Computed values

DFT (LDA) predicts that a (010)-oriented slab of Mg2NiGa3 (approximately 8 Å thick, indexed in the unit cell of the ordered structure) has a theoretical VBM–CBM gap of 0.00 eV.
DFT-HSE06 gives ordered Sr2SnSb0.5P1.5 (Cm, no. 8) a Sr2SnSb2–Sr2SnP2 mixing energy (Cmc21 endmembers as reference) of 13.54 meV atom⁻¹.
DFT-PBEsol gives Sr substituting for Rb in RbKCa2Sb2 (P4mm) (1 in 4) (remark: doubtful) a total magnetic moment per cell of 0.107 μB and a highest spin magnetic moment among all atomic sites of 0.004 μB.
DFT-HSE06 gives a neutral fluorine monovacancy (V_F) (site 2 of 3) in PtInF6 (P-1, no. 2) (cell size N_atoms = 32) (remark: doubtful: the average over energy may be far from the value at the Fermi level itself, and can even change the other way) a near-Fermi-level density of states (DOS, window half-width ≈ 0.4 eV) of 0.178 states/eV per atom.